Calculated properties

Formula; System; Functional; Remark; Result
vacancy on the O sublattice at the 180° ferroelectric domain wall on (010) in polar orthorhombic (Pca2₁) HfO2; tetragonal mode preserved across the wall, polar layers in registry, charge state +2, defect at (0.25, 0.75, 0.25) in the nonpolar parent cell, 3-fold coordinated O site, one defect per 106 Å² of wall; r2SCAN+rVV10; "not checked against measurements; a lower form on the path isn't counted; uncorrected for its images' field, which can attract the wall"; energy of attraction between the defect and the domain wall (negative if they repel) 0.369 eV
vacancy on the O sublattice at the 180° ferroelectric domain wall on (100) in polar orthorhombic (Pca2₁) Hf0.5Zr0.5O2; with the tetragonal pattern reversed and the polar layers in register, cations ordered in planes that alternate along c, charge 0, defect at (0.25, 0.75, 0.25) of the non-polar parent's cell, 3-fold O site, one defect per 51 Å² of wall; PBEsol on r2SCAN+rVV10 geometries; "not checked against measurements; the two domains differ here, though by symmetry they shouldn't; the wall doesn't stay at some places; the wall slides freely from some places"; energy of attraction between the defect and the domain wall (negative if they repel) 0.277 eV
180° domain wall on (010) in ferroelectric orthorhombic Pca2_1 Hf0.5Zr0.5O2 with Si substituted for Hf at the wall; with the tetragonal pattern kept and the polar layers in register, cations ordered in planes that alternate along c, at -2% biaxial strain across the polar axis, charge 0, defect at (0, 0, 0) of the non-polar parent's cell, one defect per 53 Å² of wall; PBEsol on r2SCAN+rVV10 geometries; "not checked against measurements; the wall slides freely from some places"; energy of attraction between the defect and the domain wall (negative if they repel) 0.674 eV
La_Hf–V_O complex at the 180° (010) domain wall in orthorhombic Pca2_1 HfO2; tetragonal mode flipped at the wall with zero polar-layer shift (local Pbca stacking), total defect charge +1, sites (0, 0, 0) and (0.25, -0.25, 0.25) of the nonpolar prototype cell, 3-fold O site, areal pair density 1/(53 Å²); PBEsol on r2SCAN+rVV10 geometries; "not checked against measurements; the defect's form is only metastable; a lower form on the path isn't counted; uncorrected for its images' field, which can attract the wall"; energy of attraction between the defect and the domain wall (negative if they repel) -0.038 eV
Zr_Al substitutional defect at the 180° DW on (11-20) in wz-AlN; armchair IDB, q = +1, 107 Å² of boundary per defect; r2SCAN on r2SCAN+rVV10 geometries; "not checked against measurements; uncorrected for its images' field, which can attract the wall"; "energy of attraction between the defect and the domain wall (negative if they repel) 0.028 eV; magnitude of ΔE between the domains on either side of the wall 0.000 eV"
180° domain wall on (100) in ferroelectric orthorhombic Pca2_1 HfO2 with Ti substituted for Hf at the wall; with the tetragonal pattern reversed and the polar layers in register, charge 0, defect at (0, 0, 0) of the non-polar parent's cell, one defect per 51 Å² of wall; LDA on r2SCAN+rVV10 geometries; not checked against measurements; "energy of attraction between the defect and the domain wall (negative if they repel) 0.115 eV; magnitude of ΔE between the domains on either side of the wall 0.001 eV"
a vacancy of O at the 180° domain wall on (100) in polar orthorhombic (Pca21) ZrO2; with the tetragonal pattern kept and the polar layers in register, charge +2, defect at (0.25, 0.75, 0.25) of the non-polar parent's cell, 3-fold O site, one defect per 51 Å² of wall; LDA on r2SCAN+rVV10 geometries; "not checked against measurements; the defect changes its form as the wall passes; a layer can be half reversed, so the wall's places are only nominal; the wall slides freely from some places; the fixed cell favours places midway through a step; uncorrected for its images' field, which can attract the wall"; energy of attraction between the defect and the domain wall (negative if they repel) 0.566 eV
Pb in place of Hf at the 180° domain wall on (010) in polar orthorhombic (Pca21) Hf0.5Zr0.5O2; with the tetragonal pattern reversed and the polar layers in register, which is locally Pbca, cations ordered in planes that alternate along c, charge 0, defect at (0, 0, 0) of the non-polar parent's cell, one defect per 53 Å² of wall; r2SCAN+rVV10; not checked against measurements; "energy of attraction between the defect and the domain wall (negative if they repel) 0.015 eV; magnitude of ΔE between the domains on either side of the wall 0.000 eV"
N substituting for O at a (011)-oriented head-to-tail 90° domain wall in ferroelectric orthorhombic Hf0.5Zr0.5O2 (Pca21); a twin that exchanges b and c, by the operation (a,c,b), cations ordered in planes that alternate along a, charge -1, defect at (0.25, 0.75, 0.75) of the non-polar parent's cell, 3-fold O site, one defect per 75 Å² of wall; LDA on r2SCAN+rVV10 geometries; "not checked against measurements; the periodic cell distorts the wall's potential step; the wall slides freely from some places; uncorrected for its images' field, which can attract the wall"; energy of attraction between the defect and the domain wall (negative if they repel) 0.128 eV
wz-AlN with V_N at the 180° DW on (11-20); armchair IDB, q = +3, 107 Å² of boundary per defect; r2SCAN on r2SCAN+rVV10 geometries; "not checked against measurements; uncorrected for its images' field, which can attract the wall"; "energy of attraction between the defect and the domain wall (negative if they repel) 0.288 eV; magnitude of ΔE between the domains on either side of the wall 0.000 eV"
vacancy of Pb paired with a vacancy of O at the 180° domain wall on (100) in tetragonal PbTiO3; with a and b clamped to SrTiO3, charge 0, defect at (0, 0, 0) and (-0.5, 0, -0.5) of the non-polar parent's cell, one defect per 65 Å² of wall; LDA on r2SCAN+rVV10 geometries; not checked against measurements; "energy of attraction between the defect and the domain wall (negative if they repel) 0.285 eV; magnitude of ΔE between the domains on either side of the wall 0.469 eV"
180° domain wall on (100) in ferroelectric orthorhombic Pca2_1 Hf0.5Zr0.5O2 with La substituted for Hf at the wall; with the tetragonal pattern reversed and the polar layers in register, cations ordered in planes that alternate along c, charge -1, defect at (0, 0, 0) of the non-polar parent's cell, one defect per 51 Å² of wall; PBEsol on r2SCAN+rVV10 geometries; "not checked against measurements; the wall slides freely from some places; uncorrected for its images' field, which can attract the wall"; energy of attraction between the defect and the domain wall (negative if they repel) 0.342 eV
180° domain wall on (010) in ferroelectric orthorhombic Pca2_1 ZrO2 with La substituted for Zr at the wall; opposite tetragonal-mode signs in the two domains, no polar-layer offset (locally Pbca), q = -1, defect at nonpolar parent coordinates (0, 0, 0), 54 Å² of DW per defect; r2SCAN+rVV10; "not checked against measurements; uncorrected for its images' field, which can attract the wall"; "energy of attraction between the defect and the domain wall (negative if they repel) 0.083 eV; magnitude of ΔE between the domains on either side of the wall 0.000 eV"
Er_Al substitutional defect at the 180° DW on (10-10) in wz-AlN; IDB* zigzag inversion boundary, net charge 0 on the defect, defect density on the wall 1 per 93 Å²; r2SCAN on r2SCAN+rVV10 geometries; not checked against measurements; "energy of attraction between the defect and the domain wall (negative if they repel) 0.030 eV; magnitude of ΔE between the domains on either side of the wall 0.000 eV"
Sc_Ga–V_N complex at the 180° (10-10) domain wall in wurtzite GaN; zigzag-type inversion domain wall (IDB*), charge +1, defect occupying (0.333, 0.667, 0) and (0.333, 0.667, -0.5) of the non-polar reference cell, one per 99 Å² of wall; PBEsol on r2SCAN+rVV10 geometries; "not checked against measurements; uncorrected for its images' field, which can attract the wall"; "energy of attraction between the defect and the domain wall (negative if they repel) 0.395 eV; magnitude of ΔE between the domains on either side of the wall 0.033 eV"
V_Ga–O_N complex at the 180° (10-10) domain wall in wurtzite GaN; zigzag-type inversion domain wall (IDB*), charge -2, defect occupying (0.333, 0.667, 0) and (0.333, 0.667, -0.5) of the non-polar reference cell, one per 99 Å² of wall; r2SCAN on r2SCAN+rVV10 geometries; "not checked against measurements; the defect partly reverses its neighbours; uncorrected for its images' field, which can attract the wall"; "energy of attraction between the defect and the domain wall (negative if they repel) 0.167 eV; magnitude of ΔE between the domains on either side of the wall 0.995 eV"